Cd2Hg3ZnTe6 in P3m1, neutral Hg vacancy (site 3 of 3), 36-atom cell, from the pure elements | DFT-PBEsol (remark: doubtful) | formation energy 1.50 eV
NbW<sub>2</sub>CrP<sub>2</sub> in P4mm, W<sub>Nb</sub>[0] defect, 24-atom cell, chemical potentials of the pure elements | DFT-r2SCAN | formation energy 0.84 eV
TaCoSb in F-43m, neutral Ta vacancy, 24-atom cell, from the pure elements | DFT-r2SCAN (remark: doubtful: it includes the strain energy of another functional's geometry) | formation energy -2.97 eV
ZrTi<sub>2</sub>N<sub>3</sub> in P-3m1, V<sub>Ti</sub>[0] defect, 24-atom cell, chemical potentials of the pure elements | revPBE (remark: doubtful: it includes the strain energy of another functional's geometry) | formation energy 3.47 eV
Ta<sub>2</sub>VN<sub>3</sub> in P3, Vac<sub>V</sub>[0] defect (3-fold site), 36-atom cell, chemical potentials of the pure elements | DFT-PBE | formation energy 4.35 eV
cubic perovskite SrSiO<sub>3</sub>, V<sub>O</sub>[0] defect, 40-atom cell, chemical potentials of the pure elements | DFT-r2SCAN | formation energy 6.35 eV
alpha-Zn3P2 in P42/nmc, neutral P vacancy (site 3 of 3), 40-atom cell, P-rich | PET-MAD-S 1.6 (machine-learned potential) | formation energy 2.65 eV
Hf<sub>2</sub>ZrSe<sub>6</sub> in C2/m, Zr<sub>Hf</sub>[0] defect, 27-atom cell, chemical potentials of the pure elements | MACE-MPA-0+D3(BJ) (machine-learned potential) | formation energy 0.08 eV
WMoS<sub>3</sub>Se in P3m1, V<sub>Se</sub>[0] defect, 24-atom cell, chemical potentials of the pure elements | PET-OMAD-S+D3(BJ) (machine-learned potential) | formation energy 2.93 eV
m-HfO<sub>2</sub>, V<sub>O</sub>[0] defect (4-fold site), 24-atom supercell, Hf-rich conditions | DFT-PBEsol | formation energy 1.03 eV
Ag<sub>5</sub>Pb<sub>2</sub>O<sub>6</sub> in P-31m, H<sub>i</sub>[0] defect, 26-atom cell, chemical potentials of the pure elements | DFT-PBE | formation energy -0.25 eV
YPtBi in F-43m, V<sub>Pt</sub>[0] defect, 24-atom cell, chemical potentials of the pure elements | DFT (LDA) (remark: doubtful: it includes the strain energy of another functional's geometry) | formation energy 2.01 eV
TaW<sub>6</sub>Mo in R-3m, V<sub>Mo</sub>[0] defect, 32-atom cell, chemical potentials of the pure elements | DFT-r2SCAN | formation energy 4.25 eV
spinel Sn3N4 in Fd-3m, neutral Sn vacancy (4-fold site), 28-atom cell, Sn-rich | DFT-PBE | formation energy 7.36 eV
Ca<sub>3</sub>PI<sub>3</sub> in Pm-3m, I<sub>P</sub>[0] defect, 28-atom cell, chemical potentials of the pure elements | DFT-PBE | formation energy 0.03 eV
Li in Im-3m, neutral Li vacancy, 32-atom cell, from the pure elements | DFT-PBE | formation energy 0.45 eV [experimental value: Li (bcc, Im-3m): vacancy formation energy = 0.48 eV]